r2SCAN+rVV10 run on bilayer of WSSe (Se-W-S from the bottom) on WSSe (S-W-Se from the bottom) sliding from AbA BcB to AbA CaC stacking, sites lettered from the bottom, anions in capitals (remark: not checked against measurements) finished: shear-type domain boundary energy (Frenkel-Kontorova) = 0.883 eV/nm, tensile DW energy (FK model) = 1.401 eV/nm, tensile domain-wall width w from the Frenkel-Kontorova (FK) model = 7.53 nm
optB88-vdW//rev-vdW-DF2 run on splitting of chemisorbed CH2CH into adsorbed CH2C and a hydrogen adatom on Al-terminated θ-CuAl2(001) (remark: the same calculation in rev-vdW-DF2 missed its lab check) finished: intrinsic activation energy of the surface step, from the adsorbed reactant = 1.22 eV
r2SCAN+rVV10//rev-vdW-DF2 run on RuCl2(CO) adsorbed on Ru(0001) precovered with 5.9 Cl per nm², 1.02 nm² cell (remark: the same calculation in rev-vdW-DF2 missed its lab check on clean surfaces; an adsorbed state may be short-lived) finished: ΔE_f (vs. Ru(s), CH4(g), H2O(g), HCl(g), H2(g)) = 1.14 eV, ΔE_ads relative to the clean surface (positive = weaker adsorption) = 1.85 eV
r2SCAN run on bixbyite diindium trioxide (space group Ia-3), Mo on the In site (Mo_{In}), on the In site with 6 O neighbours at a mean 2.19 Å, net spin 0 μB at charge +3 and 1 μB at charge +2 (remark: such values missed their lab check) finished: ΔE_rel at q = +3, initial geometry q = +2 = 0.74 eV, S (q = +3, from the q = +2 geometry) = 15, effective phonon energy ħΩ in charge state +3, along the +3/+2 configuration coordinate = 42 meV, effective phonon energy ħΩ in charge state +2, along the +3/+2 configuration coordinate = 42 meV